Calculated properties

r2SCAN + spin-orbit coupling gives Ba2NBr (R-3m, #166) (remark: The undoped crystal's own electrons and holes change the coefficient by 10 μV/K or more up to 10¹⁸ per cm³ at 900 K, and the second set's often at heavier doping and lower temperature too. Those values hang on the gap, and on giving electrons and holes the same relaxation time. r2SCAN usually makes a gap too narrow. HSE06 gives these bands a gap of 1.90 eV) a undoped conductivity over relaxation time (900 K) of 0.011 ×10¹⁸ per Ω m s.
HSE06 + spin-orbit coupling gives CaPtGe2 (Immm, #71) a undoped conductivity over relaxation time (a, 300 K) of 510 ×10¹⁸ per Ω m s, a undoped conductivity over relaxation time (a, 600 K) of 510 ×10¹⁸ per Ω m s, a undoped conductivity over relaxation time (a, 900 K) of 500 ×10¹⁸ per Ω m s, a undoped conductivity over relaxation time (b, 300 K) of 120 ×10¹⁸ per Ω m s, a undoped conductivity over relaxation time (b, 600 K) of 120 ×10¹⁸ per Ω m s and a undoped conductivity over relaxation time (b, 900 K) of 120 ×10¹⁸ per Ω m s.
HSE06 + spin-orbit coupling predicts that NiPt2Se6 (C2/m, #12) has a undoped conductivity over relaxation time (third, 300 K) of 0.31 ×10¹⁸ per Ω m s, a undoped conductivity over relaxation time (third, 600 K) of 2.7 ×10¹⁸ per Ω m s and a undoped conductivity over relaxation time (third, 900 K) of 6.4 ×10¹⁸ per Ω m s.
r2SCAN + spin-orbit coupling gives Cs2HgPdCl6 (I4/mmm, #139) (remark: The undoped crystal's own electrons and holes change the coefficient by 10 μV/K or more up to 10¹⁸ per cm³ at 900 K, and the second set's often at heavier doping and lower temperature too. Those values hang on the gap, and on giving electrons and holes the same relaxation time. r2SCAN usually makes a gap too narrow. HSE06 gives these bands a gap of 2.15 eV) a undoped conductivity over relaxation time (600 K) of 0.00028 ×10¹⁸ per Ω m s and a undoped conductivity over relaxation time (900 K) of 0.017 ×10¹⁸ per Ω m s.
r2SCAN + spin-orbit coupling gives FeSbS (P21/c) (remark: The undoped crystal's own electrons and holes change the coefficient by 10 μV/K or more up to 10¹⁸ per cm³ at 600 K and up to 10²⁰ at 900 K, and the second set's often at heavier doping and lower temperature too. Those values, of which some even have their sign reversed, hang on the gap, and on giving electrons and holes the same relaxation time. r2SCAN usually makes a gap too narrow) a undoped conductivity over relaxation time (best conducting, 600 K) of 0.0072 ×10¹⁸ per Ω m s, a undoped conductivity over relaxation time (best conducting, 900 K) of 0.17 ×10¹⁸ per Ω m s, a undoped conductivity over relaxation time (second, 600 K) of 0.0064 ×10¹⁸ per Ω m s, a undoped conductivity over relaxation time (second, 900 K) of 0.15 ×10¹⁸ per Ω m s, a undoped conductivity over relaxation time (third, 600 K) of 0.0053 ×10¹⁸ per Ω m s and a undoped conductivity over relaxation time (third, 900 K) of 0.14 ×10¹⁸ per Ω m s.
HSE06 + spin-orbit coupling gives Ba2GaSnP (P21/m) a undoped conductivity over relaxation time (best conducting, 300 K) of 0.057 ×10¹⁸ per Ω m s, a undoped conductivity over relaxation time (best conducting, 600 K) of 1.6 ×10¹⁸ per Ω m s, a undoped conductivity over relaxation time (best conducting, 900 K) of 6.0 ×10¹⁸ per Ω m s, a undoped conductivity over relaxation time (second, 300 K) of 0.017 ×10¹⁸ per Ω m s, a undoped conductivity over relaxation time (second, 600 K) of 0.44 ×10¹⁸ per Ω m s and a undoped conductivity over relaxation time (second, 900 K) of 1.5 ×10¹⁸ per Ω m s.
r2SCAN + spin-orbit coupling predicts that SiAsSe3 (R-3, #148) has a undoped conductivity over relaxation time (900 K) of 0.0029 ×10¹⁸ per Ω m s.
HSE06 + spin-orbit coupling gives Zn2Sn2Sb3As (C2) a undoped conductivity over relaxation time (300 K) of 0.00070 ×10¹⁸ per Ω m s, a undoped conductivity over relaxation time (600 K) of 0.063 ×10¹⁸ per Ω m s and a undoped conductivity over relaxation time (900 K) of 0.42 ×10¹⁸ per Ω m s.
HSE06 + spin-orbit coupling gives monoclinic indium monoselenide (C2/m, #12) a undoped conductivity over relaxation time (best conducting, 900 K) of 0.00076 ×10¹⁸ per Ω m s, a undoped conductivity over relaxation time (second, 900 K) of 0.00046 ×10¹⁸ per Ω m s and a undoped conductivity over relaxation time (third, 900 K) of 0.00036 ×10¹⁸ per Ω m s.
r2SCAN + spin-orbit coupling predicts that AuGaO2 (R-3m, #166) (remark: The undoped crystal's own electrons and holes change the coefficient by 10 μV/K or more up to 10¹⁸ per cm³ at 300 K, up to 10²⁰ at 600 K and up to 10²⁰ at 900 K, and the second set's often at heavier doping and lower temperature too. Those values hang on the gap, and on giving electrons and holes the same relaxation time. r2SCAN usually makes a gap too narrow. HSE06 gives these bands a gap of 0.94 eV) has a undoped conductivity over relaxation time (300 K) of 0.076 ×10¹⁸ per Ω m s, a undoped conductivity over relaxation time (600 K) of 1.2 ×10¹⁸ per Ω m s and a undoped conductivity over relaxation time (900 K) of 3.8 ×10¹⁸ per Ω m s.
r2SCAN + spin-orbit coupling predicts that HoBi2O4Br (P4/mmm, #123) has a undoped conductivity over relaxation time (a, 900 K) of 0.00034 ×10¹⁸ per Ω m s and a undoped conductivity over relaxation time (c, 900 K) of 0.00020 ×10¹⁸ per Ω m s.
HSE06 + spin-orbit coupling predicts that Ag9BS6 (P1, #1) has a undoped conductivity over relaxation time (best conducting, 900 K) of 0.0077 ×10¹⁸ per Ω m s, a undoped conductivity over relaxation time (second, 900 K) of 0.0066 ×10¹⁸ per Ω m s and a undoped conductivity over relaxation time (third, 900 K) of 0.0060 ×10¹⁸ per Ω m s.
HSE06 + spin-orbit coupling predicts that Cs2Te2 (Pbam) has a undoped conductivity over relaxation time (900 K) of 0.00016 ×10¹⁸ per Ω m s.
HSE06 + spin-orbit coupling predicts that Ca5P8 (C2/m) has a undoped conductivity over relaxation time (900 K) of 0.00011 ×10¹⁸ per Ω m s.
r2SCAN + spin-orbit coupling predicts that Ga4SnSb2Se (I-42m, #121) (remark: The undoped crystal's own electrons and holes change the coefficient by 10 μV/K or more up to 10¹⁹ per cm³ at 600 K and up to 10¹⁹ at 900 K, and the second set's often at heavier doping and lower temperature too. Those values, of which some even have their sign reversed, hang on the gap, and on giving electrons and holes the same relaxation time. r2SCAN usually makes a gap too narrow. HSE06 gives these bands a gap of 0.59 eV) has a undoped conductivity over relaxation time (300 K) of 0.0079 ×10¹⁸ per Ω m s, a undoped conductivity over relaxation time (600 K) of 0.23 ×10¹⁸ per Ω m s and a undoped conductivity over relaxation time (900 K) of 1.1 ×10¹⁸ per Ω m s.
HSE06 + spin-orbit coupling predicts that WMoS4 (Amm2) has a undoped conductivity over relaxation time (a, 900 K) of 0.0010 ×10¹⁸ per Ω m s, a undoped conductivity over relaxation time (b, 900 K) of 0.00057 ×10¹⁸ per Ω m s and a undoped conductivity over relaxation time (c, 900 K) of 0.00094 ×10¹⁸ per Ω m s.